Computed values

monoclinic HfO₂, C incorporated on the O sublattice, O site in a shell of 4 Hf, mean radius 2.20 Å, charge states +1 and 0 with net moments of 1 μB and 0 μB respectively, the +1 state being metastable / DFT (r2SCAN) (remark: one charge is never the lowest (negative U); the spin is unsure; the host also self-traps holes; such energies were too low in their lab check) / vertical optical emission energy, defect to valence band, charge 0 before capture: 0.94 eV / vertical excitation energy from the VBM to the defect level, initial charge state +1: 3.22 eV